{"compound": "triclinic GaSO3Cl2F", "space_group": "P-1", "system": "element: F", "method": "the Bethe-Salpeter equation for an X-ray absorption spectrum (on r2SCAN's bands)", "BSE-calculated cross-section σ at the first peak of the fluorine K-edge NEXAFS spectrum [Mb]": 3.38}
{"compound": "NO2F", "space_group": "Aea2", "method": "the Bethe-Salpeter equation for an X-ray absorption spectrum (on r2SCAN's bands)", "BSE-calculated cross-section σ at the first peak of the fluorine K-edge NEXAFS spectrum [Mb]": 4.36}
{"compound": "NF3", "space_group": "P63", "method": "the Bethe-Salpeter equation for an X-ray absorption spectrum (on r2SCAN's bands)", "BSE-calculated cross-section σ at the first peak of the fluorine K-edge NEXAFS spectrum [Mb]": 4.80}
{"compound": "hexagonal NaGa(BO3)F", "space_group": "P-6", "method": "the Bethe-Salpeter equation for an X-ray absorption spectrum (on r2SCAN's bands)", "BSE-calculated cross-section σ at the first peak of the fluorine K-edge NEXAFS spectrum [Mb]": 1.37}
{"compound": "SiF", "space_group": "P-3m1", "method": "the Bethe-Salpeter equation for an X-ray absorption spectrum (on r2SCAN's bands)", "BSE-calculated cross-section σ at the first peak of the fluorine K-edge NEXAFS spectrum [Mb]": 0.54}
{"compound": "α-KrF2", "space_group": "I4/mmm", "method": "the Bethe-Salpeter equation for an X-ray absorption spectrum (on r2SCAN's bands)", "BSE-calculated cross-section σ at the first peak of the fluorine K-edge NEXAFS spectrum [Mb]": 3.32}
{"compound": "tetragonal xenon difluoride", "space_group": "I4/mmm", "method": "the Bethe-Salpeter equation for an X-ray absorption spectrum (on r2SCAN's bands)", "BSE-calculated cross-section σ at the first peak of the fluorine K-edge NEXAFS spectrum [Mb]": 2.64}